Computed values

Q: What does PET-MAD-S 1.6 (machine-learned potential) give for the (11-20) surface of VB3 in R-3m (7.3 Å film)?
A: The surface formation energy is 3.13 J/m².

Q: What does r²SCAN+D4 give for the (110) orthorhombic NaBi3O4Br2 surface in Amm2 (7.8 Å film) (remark: doubtful: it includes the strain energy of another functional's geometry)?
A: The surface formation energy is 0.70 J/m².

Q: What does r²SCAN give for the (010) orthorhombic YScSb2 surface in Pmmn (12.0 Å film)?
A: The surface formation energy is 0.56 J/m².

Q: What does LDA give for the (110) surface of galena (PbS) in Fm-3m (12.5 Å film) (remark: doubtful: it includes the strain energy of another functional's geometry)?
A: The surface formation energy is 0.50 J/m².

Task: estimate the PET-MAD-S 1.6 (machine-learned potential) result for the (100) tetragonal K2NaCdF6 surface in I4/m (12.0 Å film).
Answer: surface formation energy 0.47 J/m²

Q: What does MS1 give for the (110) tetragonal CsBr2 surface in I4/mmm (10.3 Å film) (remark: doubtful: it includes the strain energy of another functional's geometry)?
A: The surface formation energy is 0.07 J/m².

Q: What does HSE06 give for the (110) rutile lead(IV) oxide surface (14.1 Å film) (remark: doubtful: it includes the strain energy of another functional's geometry)?
A: The surface formation energy is 0.72 J/m².

Q: What does PET-OMAD-S (machine-learned potential) give for the (10-10) rhombohedral Sc4AgIn2Ga surface in R-3m (7.0 Å film)?
A: The surface formation energy is 1.26 J/m².

Task: estimate the LDA result for the (010) monoclinic cadmium metastannate surface in P21/m (6.5 Å film) (remark: doubtful: it includes the strain energy of another functional's geometry).
Answer: surface formation energy 1.34 J/m²

Task: estimate the SG4 result for the (100) monoclinic PbSn4Se5 surface in C2/m (18.3 Å film) (remark: doubtful: it includes the strain energy of another functional's geometry).
Answer: surface formation energy 0.40 J/m²

Task: estimate the PBEsol result for the (11-20) rhombohedral Pt3Ni4 surface in R3m (5.3 Å film).
Answer: surface formation energy 2.38 J/m²

Task: estimate the r²SCAN result for the (11-20) trigonal RbGaSbH surface in P3m1 (8.7 Å film).
Answer: surface formation energy 0.39 J/m²

Task: estimate the r²SCAN result for the (010) surface of La3GeS2 in Immm (8.9 Å film).
Answer: surface formation energy 0.68 J/m²

Q: What does r²SCAN give for the (100) orthorhombic zinc diphosphide surface in Pna21 (9.2 Å film)?
A: The surface formation energy is 0.61 J/m².

Q: What does r²SCAN+SOC give for the (100) monoclinic RhCuSe4 surface in P2/m (19.2 Å film) (remark: doubtful: it includes the strain energy of another functional's geometry)?
A: The surface formation energy is 0.46 J/m².

Task: estimate the HSE06 result for the (311) facet of ceria (cerium dioxide) (9.8 Å film).
Answer: surface formation energy 1.53 J/m²
As measured, CeO2 (Fm-3m) has a mean surface energy of 1.16 J/m² (surface enthalpy, anhydrous surface, averaged over facets, calorimetry on nanoparticles).

Task: estimate the HSE06 result for the (10-10) surface of TiCu2 in P6/mmm (10.9 Å film) (remark: doubtful: it includes the strain energy of another functional's geometry).
Answer: surface formation energy 2.03 J/m²

Q: What does PET-MAD-S 1.6 (machine-learned potential) give for the (100) monoclinic Cs2HfCl4Br2 surface in C2/m (12.7 Å film)?
A: The surface formation energy is 0.12 J/m².

Task: estimate the PET-OMat-S (machine-learned potential) result for the (11-20) surface of VMo2C2 in R-3m (10.3 Å film).
Answer: surface formation energy 2.79 J/m²

Q: What does PET-OMAD-S+D3(BJ) (machine-learned potential) give for the (11-20) rhombohedral MgZnSSe surface in R3m (4.0 Å film)?
A: The surface formation energy is 0.66 J/m².

Task: estimate the MACE-MPA-0 (machine-learned potential) result for the (110) orthorhombic SrCuMnSe3 surface in Cmcm (3.7 Å film).
Answer: surface formation energy 0.36 J/m²

Q: What does HSE06 give for the (11-20) rhombohedral InAl3P2As2 surface in R3m (6.0 Å film)?
A: The surface formation energy is 0.84 J/m².

Task: estimate the SevenNet-0 (machine-learned potential) result for the (110) surface of MgPtNiAl in F-43m (12.8 Å film).
Answer: surface formation energy 1.12 J/m²

Task: estimate the PBEsol result for the (010) orthorhombic Y6PtZn5 surface in Cmmm (7.4 Å film).
Answer: surface formation energy 1.24 J/m²